PBEsol gives orthorhombic MgSiN2 (Pna21) (+3.6% shear strain between [001] and [010]) a hole mass (harmonic mean over directions) of 1.374 m_e, an energy relative to the unstrained cell of 5.252 meV/atom and a shear stress of 4.380 GPa.
rev-vdW-DF2 gives SnZr$_{2}$WTe$_{8}$ (Pm) (at 4 GPa) a density of states within about 0.4 eV of the Fermi level of 0.482 states/eV per atom.